DFT results

Formula & System & Functional & Remark & Result \\
\hline
the reaction acac* → CH3C(O)CHC(CH2)O* + H* on Ru(10-11) & acac: acetylacetonate & r2SCAN+rVV10//rev-vdW-DF2 & the same calculation in rev-vdW-DF2 missed its lab check & E$_{a}$ from the adsorbed reactant 0.14 eV \\
dissociation of adsorbed RuH(PF$_{3}$) into Ru(PF$_{3}$)* and H* on Al-terminated RuAl(100) & - & optB88-vdW//rev-vdW-DF2 & the same calculation in rev-vdW-DF2 missed its lab check & E$_{a}$ from the adsorbed reactant 0.77 eV \\
splitting of adsorbed SiF$_{3}$I into adsorbed SiF$_{3}$ and one iodine adatom on the silicon-terminated (10$\bar{1}$1) plane of hexagonal MoSi$_{2}$ & - & optB88-vdW//rev-vdW-DF2 & the same calculation in rev-vdW-DF2 missed its lab check & E$_{a}$ from the adsorbed reactant 0.42 eV; saddle-point energy with respect to the gaseous reactant -0.03 eV \\
the reaction C2H4* → 2 CH2* on Si-terminated Mo3Si(110) & - & rev-vdW-DF2 & this method missed its lab check & E$_{a}$ from the adsorbed reactant 0.91 eV; saddle-point energy with respect to the gaseous reactant 0.10 eV \\
Al(CH$_{3}$)$_{3}$Br* → Al(CH$_{3}$)$_{3}$* + Br* on Mo(110) & - & rev-vdW-DF2 & this method missed its lab check; an adsorbate has partly split; a pose with a barely broken bond is lower; the path may rise further; only an estimate, as no saddle converged; further bonds break past the saddle & E$_{a}$ from the adsorbed reactant 0.01 eV \\
the reaction cyclo[C(CH2)CCHCHCH]* → cyclo[C(CH)CCHCHCH]* + H* on Si-terminated PtSi(011) (axes b < a < c) & - & rev-vdW-DF2 & this method missed its lab check & E$_{a}$ from the adsorbed reactant 1.32 eV \\
the reaction cyclo[CCCHCHCH]* → CHCHCCCH* on Co/Si-terminated CoSi(100) precovered with 16.2 Si per nm² & 1.17 nm² cell & r2SCAN+rVV10//rev-vdW-DF2 & the same calculation in rev-vdW-DF2 missed its lab check on clean surfaces' barriers; the surface itself rearranges; the layer rearranges into a lower form than its reference; the barrier may be far too high, as the path may not begin at the reactant's lowest pose; the layer is metastable; the slab's lower magnetic state isn't used & E$_{a}$ from the adsorbed reactant 2.93 eV \\
HCOOH* → COOH* + H* on Rh(211) & - & rev-vdW-DF2 & this method missed its lab check & E$_{a}$ from the adsorbed reactant 0.16 eV; saddle-point energy with respect to the gaseous reactant -0.84 eV \\
the reaction Ta(CH3O)3N* → Ta(CH3O)2N* + CH3O* on N-terminated ε-TaN(10-11) & - & RPBE//rev-vdW-DF2 & - & E$_{a}$ from the adsorbed reactant 0.53 eV \\
H loss from cyclo[CH$_{2}$CH$_{2}$CH$_{2}$CHCH]* to the surface, giving cyclo[CH$_{2}$CH$_{2}$CHCHCH]* + H*, on Co(0001) & - & optB88-vdW//rev-vdW-DF2 & the same calculation in rev-vdW-DF2 missed its lab check & E$_{a}$ from the adsorbed reactant 0.47 eV; saddle-point energy with respect to the gaseous reactant -0.59 eV \\
fragmentation of surface-bound MoO(HCl)(NH)Cl$_{2}$ into surface-bound MoO(NH)Cl$_{2}$ and HCl on the (001) face of beta-Mo$_{2}$N terminated by molybdenum and nitrogen & - & rev-vdW-DF2 & this method missed its lab check; only an estimate, as no saddle converged & E$_{a}$ from the adsorbed reactant 0.21 eV \\
dissociation of adsorbed CH$_{2}$NH$_{2}$ into CH$_{2}$NH* and H* on Si-terminated CoSi$_{2}$(111) & - & rev-vdW-DF2 & this method missed its lab check & E$_{a}$ from the adsorbed reactant 1.03 eV \\
the reaction Al(N(CH3)2)(C2H5)2* → Al(C2H5)2* + N(CH3)2* on Al-terminated Al3Ti(110) & - & RPBE//rev-vdW-DF2 & - & E$_{a}$ from the adsorbed reactant 1.00 eV; saddle-point energy with respect to the gaseous reactant 0.56 eV \\
elementary step CHC* → CH* + C* on TiN(100) with mixed N/Ti termination & - & optB88-vdW//rev-vdW-DF2 & the same calculation in rev-vdW-DF2 missed its lab check & E$_{a}$ from the adsorbed reactant 2.11 eV \\
Al(CH$_{3}$)F$_{2}$(ads) → Al(CH$_{3}$)F(ads) + F(ads) on IrAl(110) with mixed Al/Ir termination & - & RPBE//rev-vdW-DF2 & - & E$_{a}$ from the adsorbed reactant 0.66 eV; saddle-point energy with respect to the gaseous reactant -0.64 eV \\
SiCl$_{2}$F(a) → SiCl$_{2}$(a) + F(a) on the Si-terminated (111) face of TiSi$_{2}$, Strukturbericht C54 & - & optB88-vdW//rev-vdW-DF2 & the same calculation in rev-vdW-DF2 missed its lab check & E$_{a}$ from the adsorbed reactant 0.46 eV \\
the reaction SiH3CH3* → SiH2CH3* + H* on W(110) & - & RPBE//rev-vdW-DF2 & it probably has a faster way to split & E$_{a}$ from the adsorbed reactant 0.02 eV; saddle-point energy with respect to the gaseous reactant -2.13 eV \\
the reaction CH3NCCH* → CH2NCCH* + H* on Al/Co-terminated CoAl(110) & - & RPBE//rev-vdW-DF2 & - & E$_{a}$ from the adsorbed reactant 0.69 eV \\
the reaction Zr(CH3)(Cp)* → Zr(CH3)* + (Cp)* on Si-terminated ZrSi2(021) (axes c < a < b) & - & RPBE//rev-vdW-DF2 & - & E$_{a}$ from the adsorbed reactant 1.96 eV \\
surface reaction AlI(ads) → Al(ads) + I(ads) on Al/Sc-terminated Al$_{3}$Sc(111) & - & RPBE//rev-vdW-DF2 & - & E$_{a}$ from the adsorbed reactant 0.33 eV; saddle-point energy with respect to the gaseous reactant -1.53 eV \\
reaction SiH* → H* + Si* on Ni/Si-terminated NiSi(010) (axes b < a < c) & - & RPBE//rev-vdW-DF2 & - & E$_{a}$ from the adsorbed reactant 0.22 eV \\
elementary step CHNH$_{2}$* + * → NH$_{2}$* + CH* on Ni(111) & - & rev-vdW-DF2 & this method missed its lab check & E$_{a}$ from the adsorbed reactant 0.83 eV \\
dissociation of adsorbed SiF$_{2}$CH$_{3}$ into SiFCH$_{3}$* and F* on Si-terminated NiSi$_{2}$(111) & - & RPBE//rev-vdW-DF2 & - & E$_{a}$ from the adsorbed reactant 1.09 eV \\
the reaction CH2NH2* → CH2* + NH2* on Al/Rh-terminated RhAl(110) & - & r2SCAN+rVV10//rev-vdW-DF2 & the same calculation in rev-vdW-DF2 missed its lab check & E$_{a}$ from the adsorbed reactant 1.20 eV \\
the reaction CH3OH* → CH2OH* + H* on Al-terminated γ-TiAl(110) & - & optB88-vdW//rev-vdW-DF2 & the same calculation in rev-vdW-DF2 missed its lab check & E$_{a}$ from the adsorbed reactant 1.67 eV; saddle-point energy with respect to the gaseous reactant 0.94 eV \\
Ti$_{5}$Si$_{3}$(0001), Si/Ti-terminated: C$_{2}$H$_{2}$* → 2 CH* & - & optB88-vdW//rev-vdW-DF2 & the same calculation in rev-vdW-DF2 missed its lab check; the program warned about an electronic state; the saddle has no imaginary mode on a rigid slab; the barrier may be too low, as DFT didn't follow the whole path & E$_{a}$ from the adsorbed reactant 1.79 eV \\
the reaction AlBrI2* → AlBrI* + I* on Al-terminated Al3Ta(110) & - & RPBE//rev-vdW-DF2 & - & E$_{a}$ from the adsorbed reactant 0.27 eV; saddle-point energy with respect to the gaseous reactant -1.30 eV \\
reaction Cu(dmap)* → Cu(CH3N(CH3)CH2CH(CH2)O)* + H* on Al-terminated θ-CuAl2(001) & dmap: 1-dimethylamino-2-propoxide & RPBE//rev-vdW-DF2 & - & E$_{a}$ from the adsorbed reactant 1.71 eV \\
CH$_{2}$OH* → HCHO* + H* step on the Si-terminated RhSi(011) slab (MnP prototype, axes b < a < c) & - & rev-vdW-DF2 & this method missed its lab check & E$_{a}$ from the adsorbed reactant 0.64 eV \\
IrH(CO)$_{3}$* → Ir(CO)$_{3}$* + H* on Ir(111) & - & rev-vdW-DF2 & this method missed its lab check & E$_{a}$ from the adsorbed reactant 0.12 eV \\
splitting off of C from adsorbed CNH, leaving adsorbed NH, on Si-terminated tetragonal WSi$_{2}$(112) & - & rev-vdW-DF2 & this method missed its lab check; the surface itself rearranges; the barrier may be too low, as DFT didn't follow the whole path & E$_{a}$ from the adsorbed reactant 0.96 eV \\